First-principles data

* InBa2O3F (P4/nmm): PBEsol volume per atom 17.0 Å3/atom
* CmPd2 (Fd-3m): optPBE-vdW (remark: not the ground state) volume per atom 19.5 Å3/atom
* Zn2MgSe3 (P3m1): r2SCAN volume per atom 23.8 Å3/atom
* Al2Hf3B4 (R32), +0.8% [1-100] uniaxial strain: HISS volume per atom 12.3 Å3/atom